Calculated properties

At the DFT (r2SCAN) level, an aluminum-for-hafnium substitution adjacent to a copper interstitial defect in monoclinic hafnia (#14) (in the q = +2 charge state) (remark: such values missed their lab check) shows an initial-state chemical shift of the oxygen 1s binding energy for one atom 1.4 Å from the centre of the defect, referenced to the perfect lattice of 1.66 eV, an initial-state chemical shift of the oxygen 1s binding energy for one atom 1.6 Å from the centre of the defect, referenced to the perfect lattice of 1.67 eV, an initial-state chemical shift of the oxygen 1s binding energy for one atom 1.9 Å from the centre of the defect, referenced to the perfect lattice of 0.21 eV, an initial-state chemical shift of the oxygen 1s binding energy for one atom 2.6 Å from the centre of the defect, referenced to the perfect lattice of 0.29 eV, an initial-state ΔBE(O 1s) w.r.t. perfect crystal (one atom at r = 2.8 Å from defect center, 3rd highest value of 3 site types at this r) of -0.35 eV and an initial-state ΔE$_{B}$(O 1s) w.r.t. perfect crystal (one atom at r = 2.8 Å from defect center, 2nd highest value of 3 site types at this r) of 0.36 eV. According to harmonic transition-state theory on optB88-vdW//rev-vdW-DF2, SiHI$_{2}$* → SiI$_{2}$* + H* on Cl-precovered, Si-terminated Mo$_{3}$Si(110) (4.4 Cl/nm²) (supercell area of 1.35 nm²) (remark: the same calculation in rev-vdW-DF2 missed its lab check on clean surfaces' barriers) has a log10(k$_{rev}$/s⁻¹) at 300 °C, per site at unit coverages of 11.1. According to PBEsol on HSE06 geometries, an oxygen-for-arsenic substitution adjacent to a silicon-for-arsenic substitution in zinc-blende gallium(III) arsenide (#216) (-1 charge state, S = 1/2, symmetry close to C1) (remark: this charge is never the stable one) has a net spin magnetization summed over all As sites of 0.34 electrons, a net spin magnetization summed over all Ga sites of 0.57 electrons, a net spin magnetization summed over all O sites of 0.08 electrons and a net spin magnetization summed over all Si sites of 0.01 electrons. According to PBEsol on HSE06 geometries, F on O's site next to Ti on Hf's site in HfSiO4 (I41/amd) (charge -1, spin 1, about Cs symmetry, nucleus: Si with 4 O at 1.60 to 1.63 Å, 3.51 Å from the atom with the most spin) (remark: the isotropic part lacks core polarization) has a ²⁹Si isotropic hyperfine coupling constant of -4.24 MHz and a ²⁹Si anisotropic HFCC A$_{aniso}$ (A∥ = A$_{iso}$ + 2A_aniso) of -0.26 MHz. According to HSE06 on r2SCAN geometries, an In atom (neighbours O at 2.09, 2.18, 2.19 and 2.27 Å; nearest metal Zn at 3.03 Å; 1.96 Å from the defect) with the most spin in its sphere at an O vacancy with one H 3.5 Å away (charge 0; as H on metal; the missing O was bonded to 3 In; the metals nearest to the vacant site are In at 2.0 Å, In at 2.3 Å, In at 2.5 Å, In at 2.8 Å and Zn at 3.4 Å) in amorphous indium gallium zinc oxide with an atomic ratio of In:Ga:Zn = 5:1:6 (remark: not checked against measurements; a learned potential made the glass; it may ionize in a larger cell; this method's Ga and In couplings were 30 to 70% too small in two measured radicals; the isotropic part lacks core polarization; this form is never the stable one in HSE06) has an A$_{iso}$(¹¹⁵In) of 3025 MHz, a ¹¹⁵In hyperfine coupling tensor principal component (smallest in magnitude) of 2944 MHz, a ¹¹⁵In hyperfine interaction along the principal axis of second-strongest coupling of 2950 MHz and a principal hyperfine parameter A$_{ii}$ of ¹¹⁵In (largest in magnitude) of 3182 MHz. At the rev-vdW-DF2 level, the reaction Ru(dmbd)(CO)$_{3}$* → Ru(CH$_{3}$C(CH)C(CH$_{2}$)CH$_{3}$)(CO)$_{3}$* + H* on Ru(0001) precovered with 3.8 CO per nm² (1.59 nm² cell, dmbd: 2,3-dimethylbutadiene) (remark: this method missed its lab check on clean surfaces' barriers; a ligand is bound by another atom than usual; an adsorbed state may be short-lived) shows a barrier height from the adsorbed reactant to the transition state of 0.34 eV. At the DFT (PBEsol) level, rutile TiO2 with 1 Gd for Ti and 1 F for O in 16 formula units (lowest arrangement found, stress-free, space group Cm, the ideal rutile cell's axes a ≤ b) (remark: the same calculation in r2SCAN+rVV10 missed its lab check; the rutile cell can't hold a distortion that may lower it; the cell is polar, so this may be a frozen ferroelectric's response; undoped rutile TiO2 comes out much too soft) shows an ω$_{soft}$ (E ∥ a) of 53 cm⁻¹, a soft-mode frequency ω$_{s}$ in the b direction of 53 cm⁻¹, a soft-mode frequency along the c axis of 61 cm⁻¹, a fraction of the a-axis ionic permittivity due to the soft mode of 0.18, a ratio of the soft-mode dielectric strength to the ionic permittivity along b of 0.15 and a relative contribution of the soft mode to the lattice dielectric constant along c of 0.42. According to LAK on r2SCAN geometries, crystalline InGaZnO$_{4}$ (R3m) containing 7.7×10²⁰ cm⁻³ of substitutional B on 6.25% of the In positions (Ga and Zn in different layers, q = 0 dopant with periodic images, r2SCAN lattice of the undoped host, site point group 3m, no SOC) (remark: not checked against measurements; another form is close in energy, and other methods may prefer it) has a number of mobile carriers per dopant in the bands of the host of 0.00.